Simulation summary

Formula, Space group, Method, Elastic Debye temperature [K]
GeSi11C2, R3m, DFT (PBEsol), 578.3
Mo4N3, Cmmm, DFT (PBEsol), 621.9
Sc4As3Sb, Cmmm, DFT (PBEsol), 375.1
Y2PdTe, R-3m, DFT (PBEsol), 231.7
Sc4Sb3S, Cmmm, DFT (PBEsol), 338.2
Cs3AuSeS, R3c, DFT (PBEsol), 102.9
Cs4KH5, R-3m, DFT (PBEsol), 163.3
LiAgSc2S4, I-4, DFT (PBEsol), 211.4
HfNb2Si6, C222, DFT (PBEsol), 608.6
MgCd3S2Te2, Fmm2, MACE-MPA-0+D3(BJ) (machine-learned potential), 179.2
V2Mn, I4/mmm, hybrid DFT (HSE06), 610.6
YAgS2, C2/m, DFT (PBEsol), 256.1
NbPd2Al, P4/mmm, DFT (PBEsol), 399.5
CrAu3, Pm-3m, AM05, 168.7
CuNbAl2, P4/mmm, DFT (PBEsol), 529.7
Cd3ZnS3Se, Pm, DFT (PBEsol), 228.8